Crystal, Method, Density of states within about 0.2 eV of the Fermi level [states/eV per atom], Mean Fermi velocity [10⁵ m/s], Spin polarisation near the Fermi level [%], Largest spin moment on one atom [μB]
CsCl-type BeCo, DFT-PBEsol, 0.930, 3.580, -51.13, 0.408